formula; space group; functional; result
CaB5O7F3; Cmc21; r2SCAN; "electronic permittivity 2.36; ionic permittivity 3.03; refractive index 1.54; birefringence 0.093; reflectance below the gap 0.045; electronic polarisability 12.2 Å³ per formula unit"
Ho₂SiO₄S; Pbcm, no. 57; HSE06; "electronic permittivity 4.14; refractive index 2.03; birefringence 0.033; reflectance below the gap 0.116; electronic polarisability 13.4 Å³ per formula unit"
PbIBr; Pnma, no. 62; r²SCAN and r²SCAN+rVV10; "electronic permittivity 6.44; ionic permittivity 31.9; refractive index 2.54; birefringence 0.207; reflectance below the gap 0.189; electronic polarisability 15.5 Å³ per formula unit"
cubic HfV₂O₇; Pa3̄, no. 205; HSE06; "electronic permittivity 3.47; refractive index 1.86; birefringence 0.000; reflectance below the gap 0.091; electronic polarisability 18.9 Å³ per formula unit"
MnCr₂Se₄; C2/m, no. 12; r²SCAN and PBEsol+U; "electronic permittivity 14.1; ionic permittivity 5.24; refractive index 3.76; birefringence 0.450; reflectance below the gap 0.336; electronic polarisability 27.9 Å³ per formula unit"
LaYGa₂O₆; Pmc2₁, no. 26; r2SCAN; "electronic permittivity 4.40; ionic permittivity 17.9; refractive index 2.10; birefringence 0.024; reflectance below the gap 0.126; electronic polarisability 14.5 Å³ per formula unit"
SrAgSbSe₃; P2₁/m, no. 11; r²SCAN and r²SCAN+rVV10; "electronic permittivity 9.84; ionic permittivity 96.9; refractive index 3.14; birefringence 0.518; reflectance below the gap 0.267; electronic polarisability 28.0 Å³ per formula unit"
BiAlIrO₆; P3̄1c, no. 163; HSE06; "electronic permittivity 9.51; refractive index 3.08; birefringence 0.237; reflectance below the gap 0.260; electronic polarisability 19.2 Å³ per formula unit"